Calculated properties

Th3Ni4In13 (Pm-3n)
functional: r²SCAN
average interband ε_2 from 800 to 2500 nm: 48.7
average 700–1350 nm optical absorption per particle volume for a small spherical nanoparticle in water: 3.7 μm² per μm³
average 400–700 nm optical absorption per particle volume for a small spherical nanoparticle in water: 12.3 μm² per μm³

ScNi4In (F-43m)
functional: r²SCAN
average interband ε_2 from 800 to 2500 nm: 52.5
average 700–1350 nm optical absorption per particle volume for a small spherical nanoparticle in water: 4.1 μm² per μm³
average 400–700 nm optical absorption per particle volume for a small spherical nanoparticle in water: 18.3 μm² per μm³

MgSb2O (Pmna)
functional: r²SCAN
average interband ε_2 from 800 to 2500 nm: 55.0
average 700–1350 nm optical absorption per particle volume for a small spherical nanoparticle in water: 1.7 μm² per μm³
average 400–700 nm optical absorption per particle volume for a small spherical nanoparticle in water: 8.1 μm² per μm³

Ta2Sc2C3N (R-3m)
functional: r²SCAN
average interband ε_2 from 800 to 2500 nm: 21.7
average 700–1350 nm optical absorption per particle volume for a small spherical nanoparticle in water: 12.0 μm² per μm³
average 400–700 nm optical absorption per particle volume for a small spherical nanoparticle in water: 11.6 μm² per μm³

Ni2NdSb2 (I4/mmm)
functional: r²SCAN
average interband ε_2 from 800 to 2500 nm: 26.6
average 700–1350 nm optical absorption per particle volume for a small spherical nanoparticle in water: 6.0 μm² per μm³
average 400–700 nm optical absorption per particle volume for a small spherical nanoparticle in water: 18.6 μm² per μm³

Rh2Ir (Immm)
functional: r²SCAN
average interband ε_2 from 800 to 2500 nm: 79.0
average 700–1350 nm optical absorption per particle volume for a small spherical nanoparticle in water: 1.6 μm² per μm³
average 400–700 nm optical absorption per particle volume for a small spherical nanoparticle in water: 6.3 μm² per μm³

RhHoGe2 (Immm)
functional: r²SCAN
average interband ε_2 from 800 to 2500 nm: 26.3
average 700–1350 nm optical absorption per particle volume for a small spherical nanoparticle in water: 6.6 μm² per μm³
average 400–700 nm optical absorption per particle volume for a small spherical nanoparticle in water: 13.8 μm² per μm³

Ir2RhNi2 (Cmcm)
functional: r2SCAN+rVV10
average interband ε_2 from 800 to 2500 nm: 89.6
average 700–1350 nm optical absorption per particle volume for a small spherical nanoparticle in water: 1.7 μm² per μm³
average 400–700 nm optical absorption per particle volume for a small spherical nanoparticle in water: 7.4 μm² per μm³

Ta2Zn3Al14Si (R-3m)
functional: r²SCAN
average interband ε_2 from 800 to 2500 nm: 105.3
average 700–1350 nm optical absorption per particle volume for a small spherical nanoparticle in water: 1.7 μm² per μm³
average 400–700 nm optical absorption per particle volume for a small spherical nanoparticle in water: 7.1 μm² per μm³

Al3Cu9Ge (P-43m)
functional: r²SCAN
average interband ε_2 from 800 to 2500 nm: 64.3
average 700–1350 nm optical absorption per particle volume for a small spherical nanoparticle in water: 3.0 μm² per μm³
average 400–700 nm optical absorption per particle volume for a small spherical nanoparticle in water: 14.0 μm² per μm³

InTi2N MAX phase
functional: r²SCAN
average interband ε_2 from 800 to 2500 nm: 29.1
average 700–1350 nm optical absorption per particle volume for a small spherical nanoparticle in water: 4.8 μm² per μm³
average 400–700 nm optical absorption per particle volume for a small spherical nanoparticle in water: 14.9 μm² per μm³

DyCu2P2 (P-3m1)
functional: r²SCAN
average interband ε_2 from 800 to 2500 nm: 8.0
average 700–1350 nm optical absorption per particle volume for a small spherical nanoparticle in water: 14.3 μm² per μm³
average 400–700 nm optical absorption per particle volume for a small spherical nanoparticle in water: 16.7 μm² per μm³

Ti4CN3 (R-3m)
functional: r²SCAN
average interband ε_2 from 800 to 2500 nm: 16.3
average 700–1350 nm optical absorption per particle volume for a small spherical nanoparticle in water: 5.7 μm² per μm³
average 400–700 nm optical absorption per particle volume for a small spherical nanoparticle in water: 28.4 μm² per μm³

Pt3La8Te5 (R-3m)
functional: r²SCAN
average interband ε_2 from 800 to 2500 nm: 22.8
average 700–1350 nm optical absorption per particle volume for a small spherical nanoparticle in water: 17.0 μm² per μm³
average 400–700 nm optical absorption per particle volume for a small spherical nanoparticle in water: 10.2 μm² per μm³

V2NbO3 (P4/mmm)
functional: r²SCAN
average interband ε_2 from 800 to 2500 nm: 25.9
average 700–1350 nm optical absorption per particle volume for a small spherical nanoparticle in water: 6.6 μm² per μm³
average 400–700 nm optical absorption per particle volume for a small spherical nanoparticle in water: 19.6 μm² per μm³

Hf8C4N3 (C2/m)
functional: r²SCAN
average interband ε_2 from 800 to 2500 nm: 27.5
average 700–1350 nm optical absorption per particle volume for a small spherical nanoparticle in water: 7.5 μm² per μm³
average 400–700 nm optical absorption per particle volume for a small spherical nanoparticle in water: 21.4 μm² per μm³

PtNiMg2Ca8 (P422)
functional: r²SCAN
average interband ε_2 from 800 to 2500 nm: 26.0
average 700–1350 nm optical absorption per particle volume for a small spherical nanoparticle in water: 5.5 μm² per μm³
average 400–700 nm optical absorption per particle volume for a small spherical nanoparticle in water: 55.9 μm² per μm³

Ti2CN (R-3m)
functional: r²SCAN
average interband ε_2 from 800 to 2500 nm: 4.8
average 700–1350 nm optical absorption per particle volume for a small spherical nanoparticle in water: 14.3 μm² per μm³
average 400–700 nm optical absorption per particle volume for a small spherical nanoparticle in water: 12.9 μm² per μm³

AlZn (P6_3/mmc)
functional: r²SCAN
average interband ε_2 from 800 to 2500 nm: 151.5
average 700–1350 nm optical absorption per particle volume for a small spherical nanoparticle in water: 0.6 μm² per μm³
average 400–700 nm optical absorption per particle volume for a small spherical nanoparticle in water: 2.7 μm² per μm³

Pd5B (P2_1/c)
functional: r²SCAN
average interband ε_2 from 800 to 2500 nm: 33.9
average 700–1350 nm optical absorption per particle volume for a small spherical nanoparticle in water: 4.9 μm² per μm³
average 400–700 nm optical absorption per particle volume for a small spherical nanoparticle in water: 20.6 μm² per μm³

Re3W6Ti (P4/mmm)
functional: r²SCAN
average interband ε_2 from 800 to 2500 nm: 81.5
average 700–1350 nm optical absorption per particle volume for a small spherical nanoparticle in water: 4.2 μm² per μm³
average 400–700 nm optical absorption per particle volume for a small spherical nanoparticle in water: 10.4 μm² per μm³

Si2As2Te5 (P-3m1)
functional: r2SCAN+D4
average interband ε_2 from 800 to 2500 nm: 93.9

Re4W5Ti (R-3m)
functional: r²SCAN
average interband ε_2 from 800 to 2500 nm: 71.1
average 700–1350 nm optical absorption per particle volume for a small spherical nanoparticle in water: 3.8 μm² per μm³
average 400–700 nm optical absorption per particle volume for a small spherical nanoparticle in water: 10.2 μm² per μm³

Ir4Si5 (P21/m)
functional: r²SCAN
average interband ε_2 from 800 to 2500 nm: 6.5
average 700–1350 nm optical absorption per particle volume for a small spherical nanoparticle in water: 5.5 μm² per μm³
average 400–700 nm optical absorption per particle volume for a small spherical nanoparticle in water: 6.9 μm² per μm³